DFT results

BiO2S3SbSr2 [#8] by SOGGA11 (remark: doubtful: it includes the strain energy of another functional's geometry) → energy of mixing from Sr2Sb2O2S3 and Sr2Bi2O2S3 in the C2/m structure 0.318 meV/atom